{"compound": "Ga2TeSe", "space_group": "R3m, rhombohedral", "system": "ultrathin sheet, 1 ML", "method": "PBE+D3(BJ)", "average electron effective mass [m₀]": 0.16}
{"compound": "ZnBe3SSe3", "space_group": "R3m, rhombohedral", "method": "RPBE", "average electron effective mass [m₀]": 0.40}
{"compound": "Hf4Bi2NaKO12", "space_group": "Pmm2, orthorhombic", "method": "DFT-PBEsol", "average electron effective mass [m₀]": 0.52}
{"compound": "CoVSi", "space_group": "F-43m, cubic", "method": "DFT-PBEsol", "average electron effective mass [m₀]": 0.35}